{"compound": "film of hexagonal CdS (11-20) on trigonal CaMg2N2 (10-11)", "method": "r2SCAN+rVV10", "work of separation [J/m²]": 0.676, "shortest distance across [Å]": 2.30, "interface dipole [eV]": 1.97}
{"compound": "film of rutile RuO2 (110) on hexagonal C (0001)", "method": "r2SCAN+rVV10", "work of separation [J/m²]": 0.392, "shortest distance across [Å]": 2.70, "contact potential [eV]": 1.21}
{"compound": "film of rhombohedral RbDyS2 (10-11) on trigonal CaCd2As2 (0001), lattice match 2", "method": "r2SCAN+rVV10", "work of separation [J/m²]": 0.457, "shortest distance across [Å]": 2.64, "interface dipole [eV]": -1.98}
{"compound": "film of β-TeO3 (01-12) on tetragonal AgInS2 (101)", "method": "r2SCAN+rVV10", "work of separation [J/m²]": 1.47, "shortest distance across [Å]": 1.58, "interface dipole [eV]": 2.38}
{"compound": "film of cubic RuAl (110) on fluorite CaF2 (111)", "method": "r2SCAN+rVV10", "remark": "this method failed a lab check: work of separation", "work of separation [J/m²]": 0.471}
{"compound": "P63/mmc Ta4AlC3(0001) on Fm-3m BaSe(100)", "method": "r2SCAN+rVV10", "remark": "this method failed a lab check: work of separation", "work of separation [J/m²]": 1.21}
{"compound": "P4/mmm TiAl(110) on F-43m ZnSe(100)", "method": "r2SCAN+rVV10", "remark": "this method failed a lab check: work of separation", "work of separation [J/m²]": 1.72}
{"compound": "P4/mmm FeNi(101) on P63/mmc Mg(0001)", "method": "r2SCAN+rVV10", "work of separation [J/m²]": 2.66, "shortest distance across [Å]": 2.51, "contact potential [eV]": 1.20}
{"compound": "film of fcc Cu (100) on orthorhombic Ca2Sn (001)", "method": "r2SCAN+rVV10", "remark": "this method failed a lab check: work of separation", "work of separation [J/m²]": 1.86}
{"compound": "C2/c Pd5B2(100) on P63/mmc Ru(10-10), fit 3", "method": "r2SCAN+rVV10", "work of separation [J/m²]": 4.14, "shortest distance across [Å]": 2.07, "contact potential [eV]": -0.0823}
{"compound": "film of orthorhombic Cu2SnTe3 (010) on tetragonal Nb5Ge3 (110)", "method": "r2SCAN+rVV10", "work of separation [J/m²]": 2.23, "shortest distance across [Å]": 2.39, "contact potential [eV]": 0.729}
{"compound": "Pbam Ca2SnO4(101) on P42/mnm SnO2(110)", "method": "r2SCAN+rVV10", "work of separation [J/m²]": 1.29, "shortest distance across [Å]": 1.99, "interface dipole [eV]": -1.39}
{"compound": "film of orthorhombic Pt2Ge3 (100) on fcc Cu (110), lattice match 2", "method": "r2SCAN+rVV10", "work of separation [J/m²]": 2.88, "shortest distance across [Å]": 2.33, "contact potential [eV]": 0.102}
{"compound": "film of tetragonal Nd2O2Te (101) on wurtz-stannite AgCd2GaS4 (010)", "method": "r2SCAN+rVV10", "work of separation [J/m²]": 1.04, "shortest distance across [Å]": 2.23, "interface dipole [eV]": -2.09}
{"compound": "film of fluorite-type NiSi2 (110) on cubic HfW2 (110)", "method": "r2SCAN+rVV10", "work of separation [J/m²]": 4.41, "shortest distance across [Å]": 2.45, "contact potential [eV]": 0.524}
{"compound": "film of orthorhombic BaH2 (100) on tetragonal Ga2Te5 (101), lattice match 3", "method": "r2SCAN+rVV10", "work of separation [J/m²]": 0.847, "shortest distance across [Å]": 1.59, "interface dipole [eV]": -0.797}
{"compound": "film of orthorhombic KAuO2 (011) on chalcopyrite CuBS2 (110)", "method": "r2SCAN+rVV10", "work of separation [J/m²]": 0.465, "shortest distance across [Å]": 1.46, "interface dipole [eV]": -1.60}
{"compound": "film of spinel Co3O4 (100) on rhombohedral LiCoO2 (10-14)", "method": "r2SCAN+rVV10", "work of separation [J/m²]": 2.11, "shortest distance across [Å]": 1.84, "interface dipole [eV]": 0.829}
{"compound": "film of aragonite-type LaBO3 (100) on orthorhombic Sr2Si (001)", "method": "r2SCAN+rVV10", "work of separation [J/m²]": 1.42, "shortest distance across [Å]": 2.44, "interface dipole [eV]": 0.0546}
{"compound": "film of α-Ti3AlC2 (0001) on CuAl2-type FeSn2 (110)", "method": "r2SCAN+rVV10", "work of separation [J/m²]": 3.38, "shortest distance across [Å]": 2.70, "contact potential [eV]": 0.321}
{"compound": "film of cubic Bi2Sn2O7 (110) on cubic MnS (100)", "method": "r2SCAN+rVV10", "work of separation [J/m²]": 0.859, "shortest distance across [Å]": 2.05, "interface dipole [eV]": 0.0234}
{"compound": "film of L12 HfIr3 (111) on fcc Pt (111)", "method": "r2SCAN+rVV10", "work of separation [J/m²]": 5.26, "shortest distance across [Å]": 2.72, "contact potential [eV]": -0.946}
{"compound": "film of fcc Pt (100) on hexagonal Ru2B3 (10-12)", "method": "r2SCAN+rVV10", "work of separation [J/m²]": 5.08, "shortest distance across [Å]": 2.03, "contact potential [eV]": 0.560}
{"compound": "film of trigonal TiSe2 (0001) on rhombohedral LaSb5O12 (10-11)", "method": "r2SCAN+rVV10", "remark": "this method failed a lab check: work of separation", "work of separation [J/m²]": 0.166}